Computed values

HfNbB$_{4}$ (P6/mmm, hexagonal) by DFT-r2SCAN → magnitude of e²qQ/h at the Nb site 19.7 MHz, highest ν$_{NQR}$(Nb) 3.29 MHz, electric field gradient V$_{zz}$ at B 0.04 ×10²¹ V/m², asymmetry parameter η of the B EFG tensor 0.00, magnitude of e²qQ/h at the B site 0.043 MHz, highest ν$_{NQR}$(B) 0.022 MHz